Mo(CO)₂(NO)/Mo(321) was studied in optB88-vdW//rev-vdW-DF2 (remark: the same calculation in rev-vdW-DF2 missed its lab check; some starts fell apart, so it may be short-lived), where its formation energy relative to Mo(s), CH$_4$(g), H$_2$O(g), NH$_3$(g) and H$_2$(g) equals 1.55 eV. C atom adsorbed on the Ru(10$\bar{1}$1) surface was studied in optB88-vdW//rev-vdW-DF2 (remark: the same calculation in rev-vdW-DF2 missed its lab check), where its formation energy (reference species: CH$_4$(g), H$_2$(g)) equals 0.63 eV. Within HSE06 (relaxed in HSE06), chlorine incorporated in place of oxygen in a low-density amorphous InGaZnO$_4$ network (mass density 5.24 g/cm³) (at an O site originally bonded to Ga at 1.82 Å, Zn at 1.90 Å, In at 2.11 Å, Fermi level at the conduction band minimum, against ½Cl2 and ½O2) (remark: a learned potential made the glass; not checked against measurements; one site in one model) is found to have a defect formation energy E^f[X^q] for q = +1 of 1.80 eV.